With PBE, we obtain for orthorhombic HfPtSi2 [Pmc2_1] (-1.2% biaxial strain parallel to (010)) a cell volume per atom of 16.4 Å3/atom.

Calculations on trigonal CMoNTi [P3m1] (uniaxial [1-100] strain of +1%) with PBE yield a cell volume per atom of 10.4 Å3/atom.

With PBEsol, we obtain for cubic Mn2Se4Zn [Fd-3m] (-1% biaxial strain parallel to (001)) a cell volume per atom of 20.2 Å3/atom.

Calculations on orthorhombic BeKN [Cmce] with PBEsol yield a cell volume per atom of 13.4 Å3/atom.